Computed values

trigonal Ti2Nb3Mo4 (P-3m1), (11-20) surface
functional: DFT (r2SCAN)
surface energy: 2.44 J/m2

triclinic Rb3SiO3(NH2) (P-1)
functional: DFT (r2SCAN)
density: 3.63 g/cm³
energy above competing phases: -7 meV/atom
cohesive energy: 4.16 eV/atom

cubic Ba24W7MoO48 (Fm-3m)
functional: hybrid DFT (HSE06)
volume: 17.2 Å³/atom

CrB-type NiB, (111) surface
functional: DFT (r2SCAN)
adsorption energy of O by r2SCAN: -0.53 eV
adsorption energy of C by r2SCAN: 3.09 eV
adsorption energy of C less that of O by r2SCAN: 3.62 eV

Nb3As (P42/n), (210) surface
functional: DFT (r2SCAN)
remark: perhaps lowered by a distortion
surface energy: 2.05 J/m2

NdSe2 (P21/c), (100) surface
functional: RPBE
adsorption energy of C by RPBE: 5.37 eV

Pt3Bi4Te2 (P31m)
functional: r2SCAN+D4
volume: 26.5 Å³/atom

rhombohedral SnSbTe3 (R-3)
functional: QSGW with the vertex
band gap by QSGW with the vertex: 0.28 eV
least direct gap by QSGW with the vertex: 0.28 eV